First-principles data

HSE06 on r2SCAN geometries gives a Ga atom (bonded to 4 O; 3.15 Å from the defect) at an O vacancy (charge +2; the missing O was bonded to 1 Ga and 2 Zn; nearest metals Zn at 2.2 Å, Ga at 2.5 Å, Zn at 2.8 Å, Ga at 3.1 Å and Ga at 3.5 Å) in amorphous InGaZnO4 (remark: such values missed their lab check; a learned potential made the glass) a ⁷¹Ga QCC (C_Q) of -29.6 MHz.